Simulation summary

| compound | case | theory | relative change in the (001) interplanar spacing [%] |
|---|---|---|---|
| tetragonal hafnium dioxide | +1.5% biaxial strain in the (001) plane | DFT (PBEsol) | -0.554 |